{"formula": "tetragonal AgInSe₂", "xc": "HSE", "calculated E_g [eV]": 0.98, "expt.": "band gap 1.2 eV"}
{"formula": "C24H12Cl4N4O2S8", "sg": "P-1", "case": "at 1.5 GPa", "xc": "BEEF-vdW", "calculated E_g [eV]": 0.00}
{"formula": "CuSbTe2", "sg": "Cmmm", "xc": "GGA-PBEsol", "calculated E_g [eV]": 0.00}
{"formula": "rhombohedral Al₅PSb₄", "sg": "R3m", "case": "+1.5% equibiaxial strain in (0001), other strain components zero", "xc": "HSE12", "calculated E_g [eV]": 1.08}
{"formula": "monoclinic Br₂Pb₃Te₂", "sg": "C2/m", "case": "+1.5% equibiaxial strain in (001), other strain components zero", "xc": "HSE", "calculated E_g [eV]": 1.60}
{"formula": "tetragonal Al₃As₂CuS₂", "sg": "P4̄m2", "xc": "DD-RSH-CAM", "calculated E_g [eV]": 2.57}
{"formula": "triclinic Al₂In₂Li₄S₅Se₃", "sg": "P1", "xc": "ωB97X", "calculated E_g [eV]": 8.13}
{"formula": "cubic Hf₃N₄", "sg": "I4̄3d", "xc": "HISS", "calculated E_g [eV]": 2.44, "expt.": "band gap 1.8 eV (cubic Th3P4 type, nearly direct; spectroscopy combined with theory, soft X-ray spectroscopy)"}
{"formula": "Ti4FeRh", "sg": "P4/mmm", "case": "-1.5% uniaxial strain along [110]", "xc": "DFT-LDA", "calculated E_g [eV]": 0.00}
{"formula": "monoclinic AlIn₂P₃", "sg": "C2/m", "xc": "HSE", "calculated E_g [eV]": 0.00}
{"formula": "Sr2LaTaO6", "sg": "R-3", "xc": "vdW-DF-C09", "calculated E_g [eV]": 3.57}
{"formula": "Sn4H8N2S2", "sg": "C2/c", "case": "+1% biaxial strain in the (001) plane", "xc": "r²SCAN+rVV10", "calculated E_g [eV]": 1.81}
{"formula": "NaLiB2C2", "sg": "P-6m2", "case": "+3% uniaxial strain along [0001], other dimensions held", "xc": "GGA-PBEsol", "calculated E_g [eV]": 0.50}
{"formula": "ZnCuAg3", "sg": "Cm", "case": "on the lattice of ZnAuAg3", "xc": "HSEsol", "calculated E_g [eV]": 0.00}
{"formula": "orthorhombic Cd₂FeHgTe₄", "sg": "Pmm2", "case": "under uniaxial strain of +2.25% in the [010] direction, other dimensions fixed", "xc": "HSE", "calculated E_g [eV]": 1.37}
{"formula": "ZnCdSe4", "sg": "P21/c", "xc": "HSE", "calculated E_g [eV]": 1.61}